First-principles data

We ran r2SCAN ΔSCF on r2SCAN+rVV10 geometries on a surface O atom (bonded to H and Zr, and to Ti of the adsorbate; 0.9 Å above the adsorbate-free surface's top heavy atom) beside intact adsorbed TiCl4 on hydroxylated (-111) surface of monoclinic ZrO2 with 4.5 bridging OH groups per nm² (adsorbate coverage of 0.75 per nm²) (remark: its lab check passed, but had no case like this; a bond of the surface opens) and found that its O 1s core-level binding energy (CLBE, from the surface's pre-adsorption vacuum level, aligned to one measured peak) is 536.44 eV, its ΔEB(O 1s) relative to the substrate line is 1.78 eV, its initial-state contribution to the substrate-referenced oxygen 1s binding-energy shift is 0.91 eV and its final-state (screening) contribution to the O 1s binding energy shift from the substrate line is 0.87 eV.
We ran PBEsol ΔSCF on r2SCAN+rVV10 geometries on a surface O atom (bonded to 3 Ti, and to Ti of the adsorbate; 0.5 Å below the adsorbate-free surface's top heavy atom) beside the adsorbed product of the step Ti(OiPr)4 → Ti(OiPr)3* + OiPr* on bare anatase TiO2(101) (coverage 0.86 per nm²) (remark: its lab check passed, but had no case like this; the product may have lower forms) and found that its O 1s core-level binding energy (CLBE, from the surface's pre-adsorption vacuum level, aligned to one measured peak) is 536.06 eV and its ΔEB(O 1s) relative to the substrate line is 0.39 eV.
When a surface O atom (bonded to Si, and to Si of the adsorbate; 0.9 Å below the adsorbate-free surface's top heavy atom) beside reacted SiH3(NMe2) (split into C2H8NSi (on O) and H (on Si)) on dried a-SiO2 slab with a free OH coverage of 1.4 nm⁻² and strained Si exposed at the surface (adsorbate coverage of 0.69 per nm²) is calculated with r2SCAN ΔSCF on r2SCAN+rVV10 geometries (remark: its lab check passed, but had no case like this; one small patch, and a learned potential made the glass; the surface is metastable, as it has a lower form; other products may be lower), the O 1s core-level binding energy (CLBE, from the surface's pre-adsorption vacuum level, aligned to one measured peak) is 537.90 eV, the ΔEB(O 1s) relative to the substrate line is -0.27 eV, the initial-state contribution to the substrate-referenced oxygen 1s binding-energy shift is -0.20 eV and the final-state (screening) contribution to the O 1s binding energy shift from the substrate line is -0.07 eV.
We ran r2SCAN ΔSCF on an O atom (bonded to 1 Si at 1.68 Å and 2 Hf at 2.15 to 2.31 Å; bonded to the added Si; 2.1 Å into the monoclinic HfO2(010) from the electrode's outer plane) at Si on Ti's site (0.5 Å outside the electrode's outer plane) in a stack of monoclinic HfO2(010) between TiN(001) electrodes (remark: atoms' shifts narrowly missed their lab check; one small model of the interface; the stack has a lower, rebuilt form; the oxide's binding energies are probably too high) and found that its O 1s XPS peak position in binding energy (EF = 0, calibrated to one measured peak) is 531.40 eV.
We ran PBEsol ΔSCF on r2SCAN+rVV10 geometries on a surface O atom (bonded to H and Hf, and to Ta of the adsorbate; donating an H bond to O; 0.3 Å above the adsorbate-free surface's top heavy atom) beside intact adsorbed TaF5 on monoclinic HfO2(-111) hydroxylated to 2.3 bridged and 2.3 terminal OH groups/nm² (adsorbate coverage of 0.76 per nm²) (remark: its lab check passed, but had no case like this; partly dissociated, with a bond stretched by over 18%; a bond of the surface opens) and found that its O 1s core-level binding energy (CLBE, from the surface's pre-adsorption vacuum level, aligned to one measured peak) is 536.64 eV and its ΔEB(O 1s) relative to the substrate line is 1.29 eV.
When an added O atom (bonded to 5 W at 1.93 to 2.31 Å; 2.5 Å into the electrode from the electrode's outer plane) at interstitial O (2.5 Å into the electrode from the electrode's outer plane) in a stack of monoclinic HfO2(010) between W(110) electrodes is calculated with r2SCAN ΔSCF (remark: atoms' shifts narrowly missed their lab check; one small model of the interface), the O 1s XPS peak position in binding energy (EF = 0, calibrated to one measured peak) is 532.22 eV.
When a surface O atom (bonded to 3 Zn, and to Zr of the adsorbate; 0.1 Å below the adsorbate-free surface's top heavy atom) beside the adsorbed product of the step Zr(NMe2)4 → Zr(NMe2)3* + NMe2* on clean (10-10) surface of wurtzite ZnO (adsorbate coverage of 0.75 per nm²) is calculated with HSE06 ΔSCF on r2SCAN+rVV10 geometries (remark: its lab check passed, but had no case like this; the product may have lower forms), the O 1s core-level binding energy (CLBE, from the surface's pre-adsorption vacuum level, aligned to one measured peak) is 535.41 eV and the ΔEB(O 1s) relative to the substrate line is 0.03 eV.
When a surface O atom (bonded to 2 Al; 4.9 Å below the adsorbate-free surface's top heavy atom) beside reacted Mo(NtBu)2(NMe2)2 (turned into C12H31MoN4 (with H from the slab, on O)) on amorphous Al2O3 with a surface OH density of 7.2 nm⁻² (adsorbate coverage of 0.45 per nm²) is calculated with PBEsol ΔSCF on r2SCAN+rVV10 geometries (remark: its lab check passed, but had no case like this; one small patch, and a learned potential made the glass; the surface is metastable, as it has a lower form; other products may be lower), the O 1s core-level binding energy (CLBE, from the surface's pre-adsorption vacuum level, aligned to one measured peak) is 534.67 eV and the ΔEB(O 1s) relative to the substrate line is -1.37 eV.
When an O atom (bonded to C, and to Pt of the surface) of intact adsorbed HCOOH on clean (111) surface of platinum (adsorbate coverage of 0.94 per nm²) is calculated with RPBE ΔSCF on r2SCAN+rVV10 geometries, the O 1s core-level binding energy (CLBE, Fermi-level reference, aligned to one measured peak) is 531.87 eV.
We ran RPBE ΔSCF on r2SCAN+rVV10 geometries on an O atom (in CO; bonded to C) of the adsorbed product of the step CoCp(CO)2 → Co(C5H5)(CO)* + CO* on bare TiN(100) (coverage 0.86 per nm²) (remark: its lab check passed, but had no case like this; the product may have lower forms) and found that its O 1s core-level binding energy (CLBE, Fermi-level reference, aligned to one measured peak) is 532.98 eV.
When an O atom (bonded to C and Hf; one of 2 alike) of intact adsorbed Hf(OtBu)4 on clean (111) surface of copper (adsorbate coverage of 0.67 per nm²) is calculated with RPBE ΔSCF on r2SCAN+rVV10 geometries (remark: its lab check passed, but had no case like this), the O 1s core-level binding energy (CLBE, Fermi-level reference, aligned to one measured peak) is 530.98 eV.
When a surface O atom (bonded to 3 In, and to Zn of the adsorbate; 0.4 Å below the adsorbate-free surface's top heavy atom) beside the adsorbed product of the step O-ZnEt* + H2O → O-Zn(OH)* + C2H6 (earlier: ZnEt2 binds at O-H and loses Et as C2H6) on hydroxylated bixbyite In2O3(111), with 3.4 bridging OH per nm² (coverage 0.56 per nm²) is calculated with r2SCAN ΔSCF on r2SCAN+rVV10 geometries (remark: its lab check passed, but had no case like this; the product may have lower forms), the O 1s core-level binding energy (CLBE, from the surface's pre-adsorption vacuum level, aligned to one measured peak) is 534.17 eV, the ΔEB(O 1s) relative to the substrate line is 0.30 eV, the initial-state contribution to the substrate-referenced oxygen 1s binding-energy shift is 0.10 eV and the final-state (screening) contribution to the O 1s binding energy shift from the substrate line is 0.20 eV.
When a surface O atom (bonded to H and Ta, and to Al of the adsorbate; 0.8 Å below the adsorbate-free surface's top heavy atom; one of 2 alike) beside the adsorbed product of the step O-H* + AlMe2Cl → O-AlMeCl* + CH4 on amorphous Ta2O5 with 4.7 OH per nm² (coverage 0.79 per nm²) is calculated with r2SCAN ΔSCF on r2SCAN+rVV10 geometries (remark: its lab check passed, but had no case like this; one small patch, and a learned potential made the glass; the surface is metastable, as it has a lower form; the product may have lower forms), the O 1s core-level binding energy (CLBE, from the surface's pre-adsorption vacuum level, aligned to one measured peak) is 536.75 eV, the ΔEB(O 1s) relative to the substrate line is 1.52 eV, the initial-state contribution to the substrate-referenced oxygen 1s binding-energy shift is 0.18 eV and the final-state (screening) contribution to the O 1s binding energy shift from the substrate line is 1.34 eV.
We ran PBEsol ΔSCF on r2SCAN+rVV10 geometries on an O atom (bonded to C and Si) of intact adsorbed SiPh(OMe)3 on clean (110) surface of molybdenum (adsorbate coverage of 0.65 per nm²) (remark: its lab check passed, but had no case like this; the hole is probably overscreened in this small cell; a charge-transfer final state, so the main line may lie higher) and found that its O 1s core-level binding energy (CLBE, Fermi-level reference, aligned to one measured peak) is 533.19 eV.
When a surface O atom (bonded to 2 Y, and to Si of the adsorbate; 0.2 Å above the adsorbate-free surface's top heavy atom) beside the adsorbed product of the step O-H* + SiH3(NiPr2) → O-SiH3* + HNiPr2 on hydroxylated bixbyite Y2O3(111), with 3.1 bridging OH per nm² (coverage 0.52 per nm²) is calculated with PBEsol ΔSCF on r2SCAN+rVV10 geometries (remark: its lab check passed, but had no case like this; the product may have lower forms), the O 1s core-level binding energy (CLBE, from the surface's pre-adsorption vacuum level, aligned to one measured peak) is 534.96 eV and the ΔEB(O 1s) relative to the substrate line is 1.81 eV.
We ran r2SCAN ΔSCF on r2SCAN+rVV10 geometries on an O atom (in a molecule with no bond to the surface; bonded to H and C; accepting an H bond from N, donating an H bond to N) of intact adsorbed MeOH on Si3N4 (amorphous, 4.3 NH2 + 4.3 NH per nm²) (adsorbate coverage of 0.86 per nm²) (remark: its lab check passed, but had no case like this; one small patch, and a learned potential made the glass; the surface is metastable, as it has a lower form) and found that its O 1s core-level binding energy (CLBE, from the surface's pre-adsorption vacuum level, aligned to one measured peak) is 536.50 eV.
When an O atom (bonded to C, and to Al of the surface) of intact adsorbed acetylacetone (enol) on AlN(0001), with three F for every four top Al atoms (coverage 1.00 per nm²) is calculated with r2SCAN ΔSCF on r2SCAN+rVV10 geometries (remark: its lab check passed, but had no case like this; the slab has an unscreened polarization field; the slab's own field lowers the top's lines by roughly 0.55 eV against the substrate's; a bond of the surface opens), the O 1s core-level binding energy (CLBE, from the surface's pre-adsorption vacuum level, aligned to one measured peak) is 538.61 eV.
When a surface O atom (bonded to Ga, and to Ga of the adsorbate; accepting an H bond from O; 0.6 Å below the adsorbate-free surface's top heavy atom) beside the adsorbed product of the step O-Ga(NMe2)2* + H2O → O-Ga(NMe2)(OH)* + HNMe2 (earlier: Ga(NMe2)3 monomer binds at O-H and loses NMe2 as HNMe2) on amorphous InGaZnO4 with a surface OH density of 6.9 nm⁻² (adsorbate coverage of 0.86 per nm²) is calculated with HSE06 ΔSCF on r2SCAN+rVV10 geometries (remark: its lab check passed, but had no case like this; one small patch, and a learned potential made the glass; the surface is metastable, as it has a lower form; the product may have lower forms), the O 1s core-level binding energy (CLBE, from the surface's pre-adsorption vacuum level, aligned to one measured peak) is 534.97 eV and the ΔEB(O 1s) relative to the substrate line is 0.44 eV.
We ran RPBE ΔSCF on r2SCAN+rVV10 geometries on an O atom (in C5MoO5; bonded to C; one of 5 alike) of reacted Mo(CO)6 (split into C5MoO5 (on O) and CO (on W)) on W(110) with half a monolayer of O adsorbed at three-fold hollows in a (2×1) pattern (adsorbate coverage of 0.88 per nm²) (remark: its lab check passed, but had no case like this; other products may be lower) and found that its O 1s core-level binding energy (CLBE, Fermi-level reference, aligned to one measured peak) is 532.44 eV.